1. ordered YTe0.5Se0.5 in R3m, No. 160, -0.75% [11-20] uniaxial strain: HSE density of states within about 0.2 eV of the Fermi level 0.108 states/eV per atom, energy relative to the unstrained cell 0.415 meV/atom, uniaxial stress, positive in tension -0.681 GPa
2. Zr2NbN3 in Immm, No. 71: DFT-LDA density of states within about 0.2 eV of the Fermi level 0.346 states/eV per atom
3. AgZrSe2 in P-3m1, No. 164: r²SCAN density of states within about 0.2 eV of the Fermi level 0.451 states/eV per atom, mean Fermi velocity 4.767 10⁵ m/s, Drude plasma energy (mean over directions) 3.758 eV, Drude plasma energy (in the basal plane) 4.464 eV, Drude plasma energy (along c) 1.582 eV, resistivity times mean free path, ρλ (mean over directions) 18.48 10⁻¹⁶ Ω m²
4. MnP-type PdSi in Pnma, -3.6% uniaxial strain along [001]: LAK density of states within about 0.2 eV of the Fermi level 0.246 states/eV per atom